Simulation summary

[HSE12s] SnPtS2Te2 in P2/m: theoretical bandgap energy = 0.63 eV